Calculated properties

Compound & System & Theory & Remark & Zn 2p core-level binding energy shift relative to the Zn average in the defect-free film [eV] \\
\hline
amorphous InGaZnO4 (cooled at 3 K/ps) & Zn atom (neighbours O at 1.92, 1.93, 2.06 and 2.18 Å; nearest metal Zn at 2.86 Å; 2.28 Å from the defect) at an O vacancy (charge +2; the missing O was bonded to 1 In, 1 Ga and 2 Zn; nearest metals Zn at 2.1 Å, In at 2.2 Å, Zn at 2.3 Å, Ga at 2.6 Å and Ga at 3.6 Å) & r²SCAN ΔSCF & not checked against measurements; a learned potential made the glass; includes a lasting rearrangement of the glass; without the cell's charged background, about 0.2 eV higher per unit of positive charge & 0.59 \\